formula  case  functional  remark  result
phosphosilicate glass with one P to eight Si (modelled as Si32P4O74)  reaction Si-O + H2O → Si-OH + H-O of one molecule with one Si-O bond, at one 1.62 Å bond picked as typical, with the attacked Si bonded to 4 O, and the leaving O to 2 Si at an angle of 148° to the bond  PBE0-D3(BJ) on r2SCAN+rVV10 geometries  the glass is a bond-switching model  theoretical supercell bandgap at the Γ point prior to insertion of the molecule 7.79 eV; theoretical Eg(Γ) of the cell in the reactant complex 7.78 eV; theoretical zone-center band gap of the transition-state supercell 7.74 eV; theoretical Γ–Γ gap of the periodic cell in the product configuration 7.72 eV
HfO₂ (amorphous)  reaction Hf-O + NH3 → Hf-NH2 + H-O of one molecule with one Hf-O bond, at one 3.55 Å bond picked for a low transition state, with the attacked Hf bonded to 6 O, and the leaving O to 3 Hf at angles of 85°, 95° and 126° to the bond  PBE0-D3(BJ) on r2SCAN+rVV10 geometries  a learned potential made the glass; the attacked bond doesn't fully break  theoretical zone-center band gap of the transition-state supercell 6.44 eV; theoretical Γ–Γ gap of the periodic cell in the product configuration 6.38 eV
carbon-doped oxide (SiCOH) with two CH3 for every three Si (amorphous Si₂₇C₁₈O₄₅H₅₄ model)  reaction Si-CH3 + HBr → Si-Br + CH4 of one molecule with one Si-CH3 bond, at one 1.83 Å bond picked for a low transition state, with the attacked Si bonded to 3 O and 1 C, and the leaving C to 3 H and 1 Si at angles of 110°, 110° and 113° to the bond  PBE0-D3(BJ) on r2SCAN+rVV10 geometries  the glass is a bond-switching model  theoretical supercell bandgap at the Γ point prior to insertion of the molecule 7.91 eV; theoretical Eg(Γ) of the cell in the reactant complex 7.65 eV; theoretical zone-center band gap of the transition-state supercell 5.76 eV; theoretical Γ–Γ gap of the periodic cell in the product configuration 7.55 eV
Si₂N₂O (amorphous)  reaction Si-O + NH3 → Si-NH2 + H-O of one molecule with one Si-O bond, at one 1.63 Å bond picked for a low transition state, with the attacked Si bonded to 3 O and 1 N, and the leaving O to 2 Si at an angle of 120° to the bond  PBE0-D3(BJ) on r2SCAN+rVV10 geometries  a learned potential made the glass  theoretical supercell bandgap at the Γ point prior to insertion of the molecule 5.91 eV; theoretical Eg(Γ) of the cell in the reactant complex 5.98 eV
HfAl₂O₅ (amorphous)  reaction Hf-O + H2O → Hf-OH + H-O of one molecule with one Hf-O bond, at one 3.89 Å bond picked for a low transition state and for a low product, with the attacked Hf bonded to 6 O, and the leaving O to 1 Al and 2 Hf at angles of 64°, 67° and 134° to the bond  PBE0-D3(BJ) on r2SCAN+rVV10 geometries  a learned potential made the glass; the molecule falls apart with next to no barrier; the attacked bond doesn't fully break  theoretical Γ–Γ gap of the periodic cell in the product configuration 6.52 eV
organosilicate glass (SiCOH) with one methyl group to each Si (modelled as Si22C22O33H66)  reaction Si-CH3 + NH3 → Si-NH2 + CH4 of one molecule with one Si-CH3 bond, at one 1.84 Å bond picked for a low product, with the attacked Si bonded to 3 O and 1 C, and the leaving C to 3 H and 1 Si at angles of 110°, 112° and 112° to the bond  PBE0-D3(BJ) on r2SCAN+rVV10 geometries  the glass is a bond-switching model  theoretical supercell bandgap at the Γ point prior to insertion of the molecule 7.66 eV; theoretical Eg(Γ) of the cell in the reactant complex 7.17 eV; theoretical zone-center band gap of the transition-state supercell 5.86 eV; theoretical Γ–Γ gap of the periodic cell in the product configuration 7.10 eV
hydrogenated amorphous silicon nitride (SiN:H) with 20% H (modelled as Si44N62H26)  reaction Si-N + H2S → Si-SH + H-N of one molecule with one Si-N bond, at one 1.77 Å bond picked as typical, with the attacked Si bonded to 1 H and 3 N, and the leaving N to 3 Si at angles of 106° and 126° to the bond  PBE0-D3(BJ) on r2SCAN+rVV10 geometries  the glass is a bond-switching model  theoretical supercell bandgap at the Γ point prior to insertion of the molecule 6.19 eV; theoretical Eg(Γ) of the cell in the reactant complex 5.37 eV; theoretical Γ–Γ gap of the periodic cell in the product configuration 5.17 eV
Si₃₆N₂₂C₂₈H₅₄ model of a-SiCN:H at 39 at% H  reaction Si-CH3 + H2S → Si-SH + CH4 of one molecule with one Si-CH3 bond, at one 1.85 Å bond picked as typical, with the attacked Si bonded to 1 H, 2 N and 1 C, and the leaving C to 3 H and 1 Si at angles of 110°, 111° and 111° to the bond  PBE0-D3(BJ) on r2SCAN+rVV10 geometries  the glass is a bond-switching model  theoretical supercell bandgap at the Γ point prior to insertion of the molecule 5.49 eV; theoretical Eg(Γ) of the cell in the reactant complex 5.55 eV; theoretical zone-center band gap of the transition-state supercell 4.98 eV; theoretical Γ–Γ gap of the periodic cell in the product configuration 5.53 eV
SiO₂ (amorphous)  reaction Si-O + H2S → Si-SH + H-O of one molecule with one Si-O bond, at one 1.64 Å bond picked for a low transition state, with the attacked Si bonded to 4 O, and the leaving O to 2 Si at an angle of 128° to the bond  PBE0-D3(BJ) on r2SCAN+rVV10 geometries  a learned potential made the glass  theoretical supercell bandgap at the Γ point prior to insertion of the molecule 8.24 eV; theoretical Eg(Γ) of the cell in the reactant complex 6.03 eV; theoretical zone-center band gap of the transition-state supercell 6.55 eV; theoretical Γ–Γ gap of the periodic cell in the product configuration 6.45 eV
amorphous SiBCN containing 8 atomic percent hydrogen (modeled as Si₂₈B₂₄N₅₄C₈H₁₀)  reaction B-C + H2O → B-OH + H-C of one molecule with one B-C bond, at one 1.61 Å bond picked as typical, with the attacked B bonded to 2 N and 1 C, and the leaving C to 1 B and 3 Si at angles of 102°, 110° and 132° to the bond  PBE0-D3(BJ) on r2SCAN+rVV10 geometries  the glass is a bond-switching model; this glass's gap and easiest reactions may be those of defects; a higher saddle may lie on the way  theoretical zone-center band gap of the transition-state supercell 4.30 eV
amorphous SiOCN containing 11 atomic percent hydrogen (modeled as Si₄₀O₄₀N₁₈C₁₀H₁₄)  reaction Si-N + H2 → Si-H + H-N of one molecule with one Si-N bond, at one 1.77 Å bond picked as typical, with the attacked Si bonded to 1 O, 2 N and 1 C, and the leaving N to 3 Si at angles of 107° and 122° to the bond  PBE0-D3(BJ) on r2SCAN+rVV10 geometries  the glass is a bond-switching model; the attacked bond doesn't fully break  theoretical zone-center band gap of the transition-state supercell 6.20 eV; theoretical Γ–Γ gap of the periodic cell in the product configuration 6.01 eV
amorphous TiO2  reaction Ti-O + H2 → Ti-H + H-O of one molecule with one Ti-O bond, at one 1.83 Å bond picked for a low transition state, with the attacked Ti bonded to 6 O, and the leaving O to 2 Ti at an angle of 146° to the bond  PBE0-D3(BJ) on r2SCAN+rVV10 geometries  a learned potential made the glass; reducing the cations instead may be far more favourable; the attacked bond doesn't fully break; a higher saddle may lie on the way  theoretical zone-center band gap of the transition-state supercell 4.38 eV
silicon-rich amorphous SiN:H network in which H makes up 13% of the atoms (Si₅₂N₅₆H₁₆ cell)  reaction Si-N + HF → Si-F + H-N of one molecule with one Si-N bond, at one 1.75 Å bond picked for a low transition state, with the attacked Si bonded to 3 N and 1 Si, and the leaving N to 3 Si at angles of 113° and 116° to the bond  PBE0-D3(BJ) on r2SCAN+rVV10 geometries  the glass is a bond-switching model; the attacked bond doesn't fully break  theoretical zone-center band gap of the transition-state supercell 4.08 eV; theoretical Γ–Γ gap of the periodic cell in the product configuration 4.08 eV
amorphous HfSiO4  reaction Hf-O + HCl → Hf-Cl + H-O of one molecule with one Hf-O bond, at one 2.11 Å bond picked as typical, with the attacked Hf bonded to 6 O, and the leaving O to 1 Si and 2 Hf at angles of 92° and 135° to the bond  PBE0-D3(BJ) on r2SCAN+rVV10 geometries  a learned potential made the glass; the attacked bond doesn't fully break  theoretical zone-center band gap of the transition-state supercell 6.47 eV; theoretical Γ–Γ gap of the periodic cell in the product configuration 6.25 eV
a-Si:H with C_H = 10 at.% (simulation cell: H₁₂Si₁₀₈)  reaction Si-Si + H2 → Si-H + H-Si of one molecule with one Si-Si bond, at one 2.37 Å bond picked for a low transition state, with the attacked Si bonded to 4 Si, and the leaving Si to 4 Si at angles of 84°, 121° and 131° to the bond  PBE0-D3(BJ) on r2SCAN+rVV10 geometries  a learned potential made the glass; the highest of 2 saddles; a higher saddle may lie on the way  theoretical zone-center band gap of the transition-state supercell 1.72 eV
GeS₂ (amorphous)  reaction Ge-S + H2O → Ge-OH + H-S of one molecule with one Ge-S bond, at one 2.22 Å bond picked as typical, with the attacked Ge bonded to 4 S, and the leaving S to 2 Ge at an angle of 100° to the bond  PBE0-D3(BJ) on r2SCAN+rVV10 geometries  a learned potential made the glass; a higher saddle may lie on the way  theoretical zone-center band gap of the transition-state supercell 3.00 eV